{"compound": "monoclinic Cs2TlYBr6 (cesium thallium yttrium bromide)", "space_group": "P2_1/c", "method": "r2SCAN shifted to the HSE06 gap + spin-orbit coupling", "E_onset (direct absorption, α = 1/μm) [eV]": 4.33, "calculated absorption onset relative to the band gap [eV]": 0.08, "E_onset (direct absorption, α = 10/μm) [eV]": 4.50, "direct absorption coefficient at 589 nm [per μm]": 0.00, "ideal solar cell efficiency for a 0.5 μm thick absorber with direct absorption only [%]": 0.0}
{"compound": "monoclinic Na3ReO4(OH)2", "space_group": "P2_1/m", "method": "r2SCAN shifted to the HSE06 gap", "E_onset (direct absorption, α = 1/μm) [eV]": 4.34, "calculated absorption onset relative to the band gap [eV]": 0.04, "E_onset (direct absorption, α = 10/μm) [eV]": 4.48, "direct absorption coefficient at 589 nm [per μm]": 0.00, "ideal solar cell efficiency for a 0.5 μm thick absorber with direct absorption only [%]": 0.0}